{"formula": "zinc-blende SiGe", "sg": "F-43m", "case": "Ag on Si's site, an ordered alloy, charge -1, spin 1, about C3v symmetry, nucleus: Si with 4 Ge at 2.40 Å, 7.84 Å from the atom with the most spin, mean of 6 alike", "xc": "DD-PBE0 on HSE06 geometries", "remark": "the ground state is unsure", "spin density integrated over the atom's Voronoi cell [electrons]": 0.018}
{"formula": "rocksalt-structured AlN with 25% of its cation sites taken by Zn and 25% by Ge", "case": "fully relaxed Al₂₄Zn₁₂Ge₁₂N₄₈ supercell, one special quasi-random structure", "xc": "PBEsol", "remark": "the same calculation in r2SCAN+rVV10 missed its lab check", "relative energy (wurtzite phase = 0) [meV per formula unit]": 482.2}
{"formula": "MgO", "case": "complex of a Ti atom occupying a Mg lattice site and an Al atom occupying a Mg lattice site, charge 0, spin 3/2, about C2v symmetry, nucleus: Al with 6 O at 1.91 to 1.99 Å, part of the defect, 3.0 Å from the atom with the most spin", "xc": "HSE06", "quadrupole coupling constant CQ(²⁷Al) [MHz]": 2.61, "quadrupole asymmetry parameter": 0.60, "spin density integrated over the atom's Voronoi cell [electrons]": 0.013, "l = 0 projected spin population in the atom's PAW sphere [electrons]": 0.007, "d-projected spin magnetization within the atom's PAW sphere [electrons]": 0.002}
{"formula": "gas-phase reaction Al(CH3)I2 → Al(CH3)I + I", "xc": "a collision-limit estimate on ωB97M(2)//PBE0-D3(BJ) with Lindemann falloff", "remark": "not checked against measurements", "upper-limit log10 k (k in s⁻¹) at 300 °C with 100 Pa of N₂ as bath gas": -14.8}
{"formula": "the first transition state in the aqueous cleavage of the Si-N bond of Si(OH)2F-NHSiH3 (a cluster model of silicon nitride) by HF2⁻ with NH4⁺", "case": "3 further explicit waters, etchant at 1 mol/L, its parts already together, associative path; at this point: Si-F forms", "xc": "B3LYP-D4/C-PCM", "Si–N distance to the leaving group [Å]": 1.708, "magnitude of the imaginary wavenumber [cm-1]": 144, "forming Si–F bond distance [Å]": 2.235, "angle between the forming bond and the leaving-group bond [degrees]": 80}
{"formula": "TiAlN₂", "sg": "I4₁/amd, no. 141", "case": "Ir atom occupying an Al lattice site, atomically ordered alloy", "xc": "optB86b-vdW on r2SCAN geometries", "remark": "not checked against measurements", "solution energy of Ir relative to bulk Ir and bulk Al [eV]": 4.91}
{"formula": "non-crystalline In–Ga–Zn oxide with [In]:[Ga]:[Zn] = 2:3:1", "case": "Ga atom (bonded to 4 O; 3.93 Å from the defect) at an O vacancy (charge 0; the missing O was bonded to 2 Ga and 1 Zn; nearest metals Ga at 0.9 Å, Ga at 2.0 Å, Zn at 2.2 Å, Zn at 2.9 Å and Ga at 3.2 Å)", "xc": "r2SCAN", "remark": "not checked against measurements; a learned potential made the glass; includes a lasting rearrangement of the glass; with the core hole its sign may differ", "initial-state contribution to the Ga 1s binding energy shift from the average over Ga atoms in the defect-free film [eV]": -0.36, "initial-state contribution to the Ga 1s binding energy shift, referenced to the same atom with no defect present [eV]": 0.22}
{"formula": "rutile TiO₂", "sg": "P4₂/mnm, no. 136", "case": "Rh atom occupying a Ti lattice site, net moment 2 μB in the +1 state and 1 μB in the 0 state, metastable atomic configuration in the +1 and 0 states", "xc": "r2SCAN", "remark": "depends on the cell's size; the host also self-traps holes; such barriers missed their lab check, and real ones can be far lower", "Eb,p (classical, CC diagram, q = 0 before capture) [eV]": 0.01, "Marcus barrier for hole capture in charge state 0 [eV]": 0.01}
{"formula": "amorphous oxide of In and Ga in the atomic ratio 2:1", "case": "Ga atom (bonded to 4 O; 3.29 Å from the defect) at an O vacancy holding two H (charge 0; as two H on metals; the missing O was bonded to 1 In and 2 Ga; nearest metals Ga at 2.0 Å, Ga at 2.1 Å, In at 2.4 Å, In at 2.9 Å and Ga at 3.6 Å)", "xc": "r2SCAN", "remark": "not checked against measurements; a learned potential made the glass; with the core hole its sign may differ", "initial-state contribution to the Ga 1s binding energy shift from the average over Ga atoms in the defect-free film [eV]": 0.34, "initial-state contribution to the Ga 1s binding energy shift, referenced to the same atom with no defect present [eV]": -0.04}
{"formula": "MoC", "sg": "P6̄m2, no. 187", "case": "decohesion between adjacent (101̄0) planes, WC-type phase, step-like cut, periodic cell of 5.64 × 5.82 Å²", "xc": "RPBE on rescaled r2SCAN geometries", "remark": "not checked against measurements", "work of cleavage into two relaxed surfaces with the energetically most favourable structure found at the r2SCAN level [J/m²]": 5.14}
{"formula": "reaction Al(CH3)2(Cp)* → Al(CH3)(Cp)* + CH3* on Al/Cu-terminated η2-CuAl(001) (axes b < c < a)", "xc": "r2SCAN+rVV10//rev-vdW-DF2", "remark": "this method puts whole depositions too far uphill", "energy change of the surface reaction, each species adsorbed on its own [eV]": 0.17}
{"formula": "diffusion of the interstitial F along the coincidence interface of tetragonal WSi2(110) with Ti-terminated TiN(111)", "case": "periodic interface cell with 4:9 surface cells, 0.2° between the lattices, TiN strain 1.2% × 0.4%", "xc": "PBEsol", "remark": "the same calculation in r2SCAN missed its lab check; an idealized interface", "ΔE_seg (reference: same defect in bulk WSi₂, negative = segregation favored) [eV]": -4.32}
{"formula": "α-Al₂O₃", "case": "complex of an O vacancy defect and a C atom occupying an O lattice site, net spin moment: 0 μB for charge 0, 1 μB for charge -1", "xc": "r2SCAN", "remark": "a lower electronic state was found; such energies were too low in their lab check", "vertical transition energy for radiative electron capture, initial charge state 0 [eV]": 1.62, "vertical photoionization energy for electron emission from charge state -1 [eV]": 4.34, "Eem for hole capture at q = -1 (vertical, if radiative) [eV]": 2.81, "E_abs for hole photoemission to the valence band from q = 0 (vertical) [eV]": 5.53}
{"formula": "gas-phase addition W((CH3)3CN)2(N(CH3)2)2 + H2 → WH((CH3)3CNH)((CH3)3CN)(N(CH3)2)2", "xc": "ωB97M-V//ωB97X-D3(BJ)", "Eckart κ(T) for the highest transition state at T = 100 °C": 13, "Eckart κ(T) for the highest transition state at T = 200 °C": 3.7, "Eckart κ(T) for the highest transition state at T = 300 °C": 2.3, "Eckart κ(T) for the highest transition state at T = 400 °C": 1.8}
{"formula": "ordered Mg₀.₅Zn₀.₅Se", "sg": "P4̄m2, no. 115", "case": "H atom occupying a Se lattice site, atomically ordered alloy", "xc": "DD-RSH-CAM", "remark": "this method missed its lab check", "q_max (stable charge states) [e]": 1, "lowest thermodynamically stable charge state [e]": -1}
{"formula": "AlN", "case": "complex of a Ca atom occupying an Al lattice site and a B atom occupying an Al lattice site, charge +1, spin 1, about C1 symmetry, nucleus: Al with 4 N at 1.87 to 1.90 Å, 4.31 Å from the atom with the most spin", "xc": "r2SCAN on HSE06 geometries", "remark": "the isotropic part lacks core polarization", "²⁷Al Fermi contact coupling A_iso [MHz]": -13.5, "²⁷Al anisotropic hyperfine constant b (A∥ = a + 2b) [MHz]": 0.37}
{"formula": "monoclinic ZrO₂", "case": "complex of an Y atom occupying a Zr lattice site and a N atom occupying an O lattice site, charge +3, spin 1/2, on the O site with 3 Zr at a mean 2.09 Å, about C1 symmetry, nucleus: N with 2 O at 1.34 to 1.36 Å and 2 Zr at 2.42 to 2.62 Å, part of the defect and with the most spin", "xc": "r2SCAN on HSE06 geometries", "remark": "in a test radical the isotropic part was over 25% off the all-electron value", "¹⁴N isotropic hyperfine coupling constant [MHz]": 56.5, "axial part b of the ¹⁴N hyperfine interaction (A∥ = a_iso + 2b) [MHz]": 40.0}
{"formula": "NiSi₂", "sg": "Fm3̄m, no. 225", "case": "Hf diffusing by the vacancy mechanism, substituting for Ni, as a complex with a vacant Ni site", "xc": "PBEsol on r2SCAN geometries", "remark": "not checked against measurements; activation energies built on it missed their lab check", "migration barrier in all three dimensions [eV]": 3.02, "highest saddle-point energy for solute jumps, relative to the most stable solute–vacancy pair [eV]": 3.02}
{"formula": "reactant-side complex of the gas-phase abstraction Mo(N(CH₃)₂)4 + CH₃ = Mo(CH₃NCH₂)(N(CH₃)₂)3 + CH₄", "case": "doublet spin state", "xc": "PBE0-D3(BJ)//ωB97X-D3(BJ)", "remark": "not checked against measurements", "ΔH(298 K) relative to separated reactants [kJ/mol]": -106.7}
{"formula": "SiO₂ film on (11̄00)-oriented 4H-SiC", "case": "Si atom (bonded to 3 O at 1.66 to 1.71 Å and 1 Si at 2.48 Å; 1.3 Å from the defect's centre; 5.4 Å into the amorphous SiO2 from the interface) at an O vacancy (charge 0; 5.4 Å into the amorphous SiO2 from the interface) in a stack", "xc": "PBEsol ΔSCF on HSE06 geometries", "remark": "atoms' shifts narrowly missed their lab check; one small model of the interface; the frozen core made Si's shifts 12% too large in test molecules; includes this model's interface dipole", "ΔEB(Si 2p) relative to the mean EB inside the 4H-SiC without the defect [eV]": 2.38, "silicon 2p chemical shift excluding final-state screening, referred to the average photoemission line inside the defect-free SiC (4H polytype) [eV]": 1.38, "final-state term of ΔBE(Si 2p) vs. avg. BE inside defect-free 4H-SiC [eV]": 1.00}
{"formula": "amorphous Ga-Zn oxide (Ga:Zn = 1:5)", "case": "O atom (bonded to 2 Ga and 2 Zn; 2.97 Å from the defect) at an O vacancy (charge 0; the missing O was bonded to 2 Ga and 1 Zn; nearest metals Ga at 1.5 Å, Ga at 1.5 Å, Zn at 2.1 Å, Zn at 3.0 Å and Zn at 3.4 Å)", "xc": "r2SCAN", "remark": "not checked against measurements; a learned potential made the glass; with the core hole its sign may differ", "initial-state contribution to the O 1s binding energy shift from the average over O atoms in the defect-free film [eV]": 0.39, "initial-state contribution to the O 1s binding energy shift, referenced to the same atom with no defect present [eV]": -0.08}
{"formula": "amorphous La2Hf2O7", "case": "reaction La-O + NH3 → La-NH2 + H-O of one molecule with one La-O bond, at one 2.43 Å bond picked for a low transition state, with the attacked La bonded to 5 O, and the leaving O to 1 Hf and 2 La at angles of 118° and 129° to the bond, in the product", "xc": "r2SCAN+rVV10", "remark": "a learned potential made the glass; other bonds change too; the attacked bond doesn't fully break", "La···O separation of the attacked centre and the leaving atom [Å]": 2.68, "interatomic distance from the attacked La center to the N of the reacting molecule [Å]": 2.69, "separation between the incoming molecule's N and the transferred H [Å]": 2.14, "O(leaving)–H(transferred) distance [Å]": 0.98}
{"formula": "Ni₃Si", "sg": "Pm3̄m, no. 221", "case": "L1₂-ordered", "xc": "r2SCAN", "net Bader atomic charge of Ni, site with 8 Ni plus 4 Si nearest neighbors [e]": -0.17, "Si Bader charge in its SiNi_12 coordination unit [e]": 0.51}
{"formula": "reaction PtF6(g) + 6 CH3CH2I(g) + 3 H2(g) → Pt(s) + 6 C2H4(g) + 6 HF(g) + 6 HI(g)", "xc": "optB88-vdW//rev-vdW-DF2", "remark": "this method missed its lab check, putting depositions too far uphill", "ZPE-uncorrected reaction energy (electronic energies only) [eV]": -1.59, "ΔG at 200 °C with each gas at 1 bar [eV]": -7.68, "ΔG at 300 °C with each gas at 1 bar [eV]": -8.82, "ΔG at 400 °C with each gas at 1 bar [eV]": -9.95}